Task: estimate the r2SCAN+rVV10 result for the reaction Si-C + H2O → Si-OH + H-C of one molecule with one Si-C bond in a-SiC:H (42 at.% H, Si₄₀C₄₄H₆₀) (at one 1.9 Å bond picked as typical, with the attacked Si bonded to 4 C, and the leaving C to 2 H and 2 Si at angles of 106°, 108° and 109° to the bond) (remark: not checked against measurements; the glass is a bond-switching model).
Answer: energy of the pre-reaction complex relative to the gas-phase molecule and the bare glass -0.29 eV

Q: What does r2SCAN with HSE06 band edges + a polaron self-interaction correction give for an interstitial Cu atom (Cuᵢ) in YAG (Y₃Al₅O₁₂) (remark: a lower state may be missing; less sure for a partly filled d or f shell; the host's gap may be too narrow)?
A: The (0/+1) CTL above the VBM is 5.63 eV and the (0/+1) CTL below the CBM is 0.62 eV.

Q: What does r2SCAN meta-GGA give for an In atom (bonded to 5 O; to 4 O without the defect; 2.63 Å from the defect) at interstitial H (charge -1; as H on metal; nearest metals Zn at 1.8 Å, In at 1.8 Å, In at 2.6 Å, In at 3.2 Å and Ga at 3.3 Å) in amorphous-phase InGaZnO₄ (remark: not checked against measurements; a learned potential made the glass; usually not the lowest form at this charge; includes a lasting rearrangement of the glass; without the cell's charged background, about 0.2 eV higher per unit of positive charge; with the core hole its sign may differ)?
A: The initial-state In 1s core-level binding energy shift relative to the In average in the defect-free film is -0.02 eV and the initial-state In 1s core-level shift (CLS) from the same atom's binding energy in the pristine structure is 0.05 eV.

Task: estimate the transition-state theory on r2SCAN+rVV10 result for an individual Co atom on an uncovered GaN(101̄0) substrate (remark: this method missed its lab check on barriers; a lower route may have been missed; functionals disagree on its spin).
Answer: hop frequency per pathway in the easiest direction at 25 °C 89000 s⁻¹, hop frequency per pathway in the easiest direction at 100 °C 3e+06 s⁻¹, hop frequency per pathway in the easiest direction at 250 °C 1.6e+08 s⁻¹ and hop frequency per pathway in the easiest direction at 400 °C 1.5e+09 s⁻¹

Task: estimate the BEEF-vdW on rescaled rev-vdW-DF2 geometries result for Al_Pd in Pd(100) (site depth 3.9 Å) (remark: the same calculation in rev-vdW-DF2 missed its lab check on pure metals).
Answer: formation energy of substitutional Al on the Pd site (referenced to the elemental solids) -2.73 eV

Task: estimate the r2SCAN meta-GGA result for an In atom (bonded to 5 O; 3.27 Å from the defect) at an O vacancy holding one H (charge +1; as H on metal; the missing O was bonded to 3 In; nearest metals In at 2.1 Å, In at 2.1 Å, In at 2.6 Å, In at 3.3 Å and Zn at 3.5 Å) in a-InGaZnO (In:Ga:Zn = 2:1:2) (remark: such values missed their lab check, which had only other elements; a learned potential made the glass).
Answer: ¹¹⁵In NMR quadrupolar coupling parameter C_Q 176 MHz and asymmetry parameter η of the electric field gradient tensor 0.38

Q: What does LDA on PBEsol geometries give for amorphous Co20Si80 (melt-quenched) (remark: not fully relaxed; a learned potential made the glass)?
A: The DOS at the Fermi level is 0.34 states/(eV atom).

Task: estimate the optB88-vdW//rev-vdW-DF2 result for the reaction Ta(HBr)(NH)Br2* → Ta(NH)Br2* + HBr* on N-terminated ε-TaN(10-11) (remark: this method puts whole depositions too far uphill).
Answer: ΔEr (each adsorbed species calculated separately) -0.60 eV

Q: What does r2SCAN-D4//PBE0-D3(BJ) give for the gas-phase reaction CoCp(cod) → Co(cod) + Cp (cod: 1,5-cyclooctadiene) (remark: not checked against measurements)?
A: The ΔH_diss(298 K) of the bond is 395.7 kJ/mol.

Q: What does rev-vdW-DF2 on r2SCAN+rVV10 geometries give for the reaction Si-O + H2 → Si-H + H-O of one molecule with one Si-O bond in amorphous silicon oxycarbide with 9% C and no H (modelled as Si42C10O64) (at one 1.68 Å bond picked for a low product, with the attacked Si bonded to 3 O and 1 C, and the leaving O to 2 Si at an angle of 125° to the bond) (remark: barely checked against measurements; the glass is a bond-switching model; probably about 0.2 eV too low, to judge by coupled cluster on molecules)?
A: The TS energy (relative to the isolated molecule and bare glass) is 1.49 eV and the Ea (from the molecule's lowest state next to the bond) is 1.63 eV.

Q: What does r2SCAN+rVV10//rev-vdW-DF2 give for the reaction COOH* → CO* + OH* on Ni-terminated δ-Ni₂Si(100) (axes b < a < c) (remark: not checked against measurements)?
A: The ΔEr (each adsorbed species calculated separately) is -1.07 eV.

Task: estimate the r2SCAN+rVV10 result for a surface W atom (bonded to 10 W, and to O of the adsorbate; 0.1 Å above the adsorbate-free surface's top heavy atom; one of 2 alike) beside the adsorbed product of the step MoO2Cl* → MoO2* + Cl* (earlier: MoO2Cl2 dissociates at its bond to Cl) on pristine tungsten (110) substrate (coverage 0.88 per nm²) (remark: the product may have lower forms).
Answer: lower end of the W–W bond-length range 2.67 Å, max. W-W bond distance 3.20 Å and W–O(ads) bond length 2.13 Å

Q: What does LAK ΔSCF on r2SCAN geometries give for a Zn atom (with a share of the trapped electrons; neighbours O at 1.95 and 2.09 Å; nearest metal Ga at 2.49 Å; 1.45 Å from the defect) at an O vacancy (charge 0; the missing O was bonded to 1 Ga and 2 Zn; nearest metals Zn at 1.4 Å, Ga at 1.5 Å, Zn at 2.2 Å, Ga at 3.2 Å and Ga at 3.5 Å) in Ga-Zn-O in the amorphous phase (Ga:Zn at. ratio 1:2) (remark: not checked against measurements; a learned potential made the glass)?
A: The Zn 2p core-level shift (CLS) from the mean Zn binding energy in the pristine film is 0.37 eV.

Task: estimate the rev-vdW-DF2 result for CH₃NCCH₂ adsorption on Si-terminated MnP-type RhSi(011), axes ordered b < a < c (remark: this method missed its lab check on binding energies).
Answer: ΔG_ads (harmonic approximation, 200 °C, 10 Pa) -0.78 eV, ΔG_ads (harmonic approximation, 300 °C, 10 Pa) -0.49 eV and ΔG_ads (harmonic approximation, 400 °C, 10 Pa) -0.19 eV

Task: estimate the r2SCAN+rVV10 result for polar orthorhombic (Pca21) Hf0.5Zr0.5O2 with Al on 6.25% of the cation sites and compensating vacancies on 1.56% of the O sites ((111) film at -1% biaxial strain, one quasi-random Hf15Zr15Al2O63 cell, uniform polarization reversal with oxygen crossing the cation planes, through Pbcm).
Answer: transition-state volume per cation 32.28 Å3 and computed bandgap energy (at the transition state) 3.75 eV

Task: estimate the RPBE on r2SCAN geometries result for an Na atom inserted into amorphous Ru₅₀Ta₅₀ (relaxed from the largest voids, mean over sites) (remark: the same calculation in r2SCAN missed its lab check; a learned potential made the glass; single hops understate the barrier to diffusion).
Answer: minimum migration energy for one hop 1.55 eV

Task: estimate the r2SCAN+rVV10 result for iPrOH adsorbed on bare α-MoO3(010) (coverage 0.77 per nm², intact).
Answer: E_def(surface) 0.05 eV, adsorbate strain energy (distortion/interaction analysis) 0.02 eV, adsorbate-surface interaction energy E_int at the adsorbed geometry -0.57 eV and non-local van der Waals contribution to the adsorption energy -0.26 eV

Task: estimate the RPA+rSE@PBEsol//r2SCAN+rVV10 result for fluorinated m-HfO₂(1̄11) (18.3 F/nm²) with adsorbed CO (coverage 0.76 per nm², intact) (remark: not checked against measurements; the surface is metastable, as it has a lower form).
Answer: E_ads (negative for stable adsorption) -0.38 eV

Task: estimate the transition-state theory on r2SCAN+rVV10 result for MoO2Cl2 adsorbed on a full inhibitor layer of CF3C2H4SH (bound by CF3C2H4SH + NH2* → C3H4SF3* + NH3; 3.4 per nm²), less one molecule per cell, on amorphous Si3N4 with 4.3 NH2 and 4.3 NH per nm² (1.16 nm² cell) (remark: not checked against measurements; one patch of a glass that a learned potential made; the reference layer relaxed to a lower form; the slab has a lower form; with estimated vibrations).
Answer: Arrhenius activation energy Ea,des for desorption of the intact molecule, T = 400 °C 0.85 eV, lg(A/s⁻¹) for desorption of the undissociated molecule, T = 400 °C 18.2, log10 of the molecular desorption rate constant in s⁻¹ at 250 °C 10.0, log10 of the molecular desorption rate constant in s⁻¹ at 400 °C 11.9 and log10 of the molecular desorption rate constant in s⁻¹ at 550 °C 13.0

Task: estimate the LC-ωPBE-D3(BJ)/SMD//B3LYP-D4 with no outer waters result for the aqueous conversion of [Hf(O2)(OH)4(H2O)]²⁻ (distorted pentagonal bipyramidal, singlet, ligand bound by 2 O) to [Hf(HO2)(OH)5]²⁻ (octahedral, singlet, ligand bound by 1 O, protonated at O) (balanced by liquid water; ligand, in any protonation state: peroxide) (remark: not checked against measurements).
Answer: standard ΔG at 25 °C -2.6 kJ/mol

Task: estimate the r2SCAN+rVV10//rev-vdW-DF2 result for a (111)-oriented surface of HfSi (space group Pnma, no. 62) (outer planes as cut: Hf/Hf/Si/Hf at depths of 0.0/0.3/0.6/0.7 Å, axes: 6.9 × 3.8 × 5.2 Å) (remark: not checked against measurements).
Answer: E_surf (at mid-range chemical potentials) 2.93 J m⁻²

Task: estimate the ωB97M-V//ωB97X-D3(BJ) result for gaseous Ta(NEt2)2 (name: bis(diethylamido)tantalum).
Answer: spin multiplicity of the ground state 2

Q: What does r2SCAN+rVV10 give for a coherent, periodic (111) multilayer of perovskite-phase SrTiO₃ and LaScO₃ (2 and 2 cation planes in turn, stress-free, space group P1, pseudocubic axes a ≤ b ≤ c) (remark: not checked against measurements; the cell is polar, so this may be a frozen ferroelectric's response; omits the quantum motion that keeps real SrTiO3 non-polar)?
A: The ionic polarization P_ion (nominal charges) is 5.8 μC/cm².

Q: What does HSE06 on r2SCAN+rVV10 geometries give for Fm3̄m Al₀.₈₃Sc₀.₁₇N with oxygen on 12.5% of its anion sites and charge-compensating vacancies on 4.17% of its cation sites (stress-free, one quasi-random Al38Sc8N42O6 cell) (remark: the same calculation in r2SCAN+rVV10 missed its lab check)?
A: The relative energy (wurtzite phase = 0) is 192.2 meV per formula unit.

Q: What does r2SCAN-D4//ωB97X-D3(BJ) give for the electron-attachment-induced fragmentation of vapor-phase CoClBr into CoBr⁻ and neutral Cl (remark: not checked against measurements; a ground state's spin is unsure)?
A: The 0 K thermochemical limit for the reaction is 2.69 eV.

Q: What does a mean-field microkinetic model on r2SCAN+rVV10//rev-vdW-DF2 (worse than guessing on published processes) give for the Mo(acac)3/HCHO thermal ALD process for Mo on Mo(110) (doses: 10 Pa for 2 s then 100 Pa for 10 s, with 5 s purges, acac: acetylacetonate) (remark: this model missed its lab check; the precursor already loosens a ligand as it lands; the model has no sink for the precursor's carbon, so any that stays limits growth; saturation is unsure, as dense layers rebuild the surface; no growth of Mo, with solid C favoured; that may be false, as this functional puts deposition too far uphill)?
A: The net Mo growth per cycle at 100 °C is 0.00 atoms/nm², the net Mo growth per cycle at 200 °C is 0.00 atoms/nm², the net Mo growth per cycle at 300 °C is 0.00 atoms/nm² and the net Mo growth per cycle at 400 °C is 0.00 atoms/nm².

Task: estimate the r2SCAN-D4//ωB97X-D3(BJ) result for the gas-phase ion-pair formation e⁻ + NH2Cl → NH2⁺ + Cl⁻ + e⁻ (remark: not checked against measurements).
Answer: 0 K thermochemical limit for the reaction 9.96 eV

Q: What does rev-vdW-DF2//r2SCAN+rVV10 give for pentakis(dimethylamido)tantalum adsorbed on TiN(111) covered by a complete O layer continuing the N sublattice, with H on one third of the O atoms (0.93 nm² cell) (remark: not checked against measurements)?
A: The non-dissociative adsorption energy (negative if bound) is -0.94 eV.

Q: What does ωB97M-V/SMD//B3LYP-D4 with 12 explicit outer waters plus a DLPNO-CCSD(T) correction found without them give for C₄H₆O₄(aq) ⇌ H⁺(aq) + C₄H₅O₄⁻(aq) (ligand, in any protonation state: succinate) (remark: the method's mean absolute error on like measurements is 1.0 log units)?
A: The acid ionization constant (pK_a) at 25 °C is 5.4.

Task: estimate the r2SCAN meta-GGA result for wurtzite GaN co-doped with Mg (4.17% of cation sites) and Ge (4.17% of cation sites) (stress-free, one quasi-random Ga44Mg2Ge2N48 cell) (remark: not checked against measurements).
Answer: c-axis longitudinal speed of sound under open-circuit conditions 8.12 km s⁻¹

Task: estimate the r2SCAN + spin-orbit coupling result for TaIrSi (space group Pnma, no. 62) (r2SCAN structure, axes b < a < c).
Answer: a-axis ρ₀λ figure of merit in the constant-mean-free-path approximation 52.7 ×10⁻¹⁶ Ω m², product of bulk resistivity and electron mean free path for current along b, with constant mean free path 41.4 ×10⁻¹⁶ Ω m², product of bulk resistivity and electron mean free path for current along c, with constant mean free path 73.9 ×10⁻¹⁶ Ω m² and ρλ product (constant mean free path, from the direction-averaged conductivity) 52.9 ×10⁻¹⁶ Ω m²

Task: estimate the r2SCAN+rVV10 result for Al(110) + 6.7 Br/nm² (adsorbed on the bare surface) (0.90 nm² cell).
Answer: mean net atomic charge (Bader) before modification, surface Al that gains 1 added Br neighbors -0.07 e, average Bader charge on surface Al atoms with 1 added Br, after surface modification 0.45 e, mean d(Al–Al) of intact back bonds, pre-modification, surface Al receiving 1 added Br 2.789 Å and mean Al–Al back-bond length after modification, intact back bonds of surface Al bonded to 1 added Br 2.782 Å